Computed values

r2SCAN+U gives CrVO3 (P1) a conduction-band effective mass at 29° to the b direction of 3.4 m0, an effective mass of conduction electrons along a direction inclined 21° to the reciprocal lattice vector a* of 4.6 m0 and an electron effective mass me* at 8° to [01−1] of 7.4 m0.